MoPt2-type WPt2, +3% biaxial strain in the (001) plane, other dimensions held / HSE12 (remark: without LO-TO splitting) / highest phonon wavenumber at q = 0 (without LO–TO splitting) 183 cm-1
PdNiTe4 in P2/m, +4.5% shear strain between [001] and [010] / HSE06+D3(BJ) (remark: without LO-TO splitting) / highest phonon wavenumber at q = 0 (without LO–TO splitting) 238 cm-1
Ta3Pd in Pm-3n / MACE-MPA-0 (machine-learned potential) (remark: without LO-TO splitting) / highest phonon wavenumber at q = 0 (without LO–TO splitting) 123 cm-1
NaAlSbH in P6_3mc / DFT-PBEsol (remark: without LO-TO splitting) / highest phonon wavenumber at q = 0 (without LO–TO splitting) 1608 cm-1
ordered NbW0.5Mo0.5 in Fm-3m / SevenNet-0 (machine-learned potential) (remark: without LO-TO splitting) / highest phonon wavenumber at q = 0 (without LO–TO splitting) 163 cm-1
YLu3Zr2P6 in Amm2, +1.5% biaxial strain in the (010) plane, other dimensions held / PET-OMAD-S (machine-learned potential) (remark: without LO-TO splitting) / highest phonon wavenumber at q = 0 (without LO–TO splitting) 338 cm-1
Cu2ZnPbSe4 in I-4 / DFT-r2SCAN (remark: without LO-TO splitting) / highest phonon wavenumber at q = 0 (without LO–TO splitting) 200 cm-1
Ti3RuCN3 in Pmm2 / DFT-PBEsol (remark: without LO-TO splitting) / highest phonon wavenumber at q = 0 (without LO–TO splitting) 751 cm-1
ScZn5 in F-43m / PET-OMat-S (machine-learned potential) (remark: without LO-TO splitting) / highest phonon wavenumber at q = 0 (without LO–TO splitting) 270 cm-1
In2GaPAs2 in P3m1 / DFT-r2SCAN (remark: without LO-TO splitting) / highest phonon wavenumber at q = 0 (without LO–TO splitting) 321 cm-1
CH4 in C2/c / rVV10 (remark: without LO-TO splitting) / highest phonon wavenumber at q = 0 (without LO–TO splitting) 3074 cm-1
B2NAs in R3m, on the lattice of B2NP / DFT-PBEsol (remark: without LO-TO splitting) / highest phonon wavenumber at q = 0 (without LO–TO splitting) 1139 cm-1
SrAu2Si2 in I4/mmm, on the lattice of LaAu2Si2 / DFT-r2SCAN (remark: without LO-TO splitting) / highest phonon wavenumber at q = 0 (without LO–TO splitting) 385 cm-1
ordered Hf0.5Zr0.5Mn2 in F-43m / DFT-HSE06 (remark: doubtful; without LO-TO splitting) / highest phonon wavenumber at q = 0 (without LO–TO splitting) 326 cm-1
ordered Zr0.5Ti0.5Te2 in P2/m, -3% uniaxial strain along [001] / r2SCAN+D3(BJ) (remark: without LO-TO splitting) / highest phonon wavenumber at q = 0 (without LO–TO splitting) 250 cm-1
ordered Mg0.25Zn0.75Se in P3m1 / DFT-r2SCAN (remark: without LO-TO splitting) / highest phonon wavenumber at q = 0 (without LO–TO splitting) 321 cm-1
V3Zn6Al2Ga in C2/m, at 8 GPa / PET-OMAD-S (machine-learned potential) (remark: without LO-TO splitting) / highest phonon wavenumber at q = 0 (without LO–TO splitting) 385 cm-1
AlB2N2P in I-4m2, +1.5% uniaxial strain along [110] / DFT-PBEsol (remark: without LO-TO splitting) / highest phonon wavenumber at q = 0 (without LO–TO splitting) 929 cm-1
GaNbO4 in C2/m, -1.5% biaxial strain in the (001) plane / DFT-r2SCAN (remark: without LO-TO splitting) / highest phonon wavenumber at q = 0 (without LO–TO splitting) 922 cm-1
Cs2CaH4 in I4/mmm / DFT-r2SCAN (remark: without LO-TO splitting) / highest phonon wavenumber at q = 0 (without LO–TO splitting) 1038 cm-1
Cs3K2AgSb2 in R-3m / PET-OMAD-S (machine-learned potential) (remark: without LO-TO splitting) / highest phonon wavenumber at q = 0 (without LO–TO splitting) 176 cm-1
D022-type Ni3Al / DFT-PBEsol (remark: without LO-TO splitting) / highest phonon wavenumber at q = 0 (without LO–TO splitting) 347 cm-1
NaCaScF6 in P3 / DFT-HSE06 (remark: without LO-TO splitting) / highest phonon wavenumber at q = 0 (without LO–TO splitting) 449 cm-1
Ca2IrAgC in P4/mmm / SOGGA (remark: without LO-TO splitting) / highest phonon wavenumber at q = 0 (without LO–TO splitting) 851 cm-1